DFT results

With SCAN, we obtain for triclinic HfPbGeSiO₈ in P-1, No. 2 a hole mass (harmonic mean over directions) of 1.788 m_e. With WC, we obtain for MgCdZn3S5 in R3m a hole mass (harmonic mean over directions) of 0.551 m_e. With r2SCAN meta-GGA, we obtain for orthorhombic Tl₄Se₃S in Fmm2, No. 42 a hole mass (harmonic mean over directions) of 0.495 m_e and an energy of mixing from TlSe and TlS in the I4/mcm structure of 2.836 meV/atom. Calculations on a sheet of InGaSe2 with DFT (PBEsol) yield a hole mass (harmonic mean over directions) of 2.700 m_e.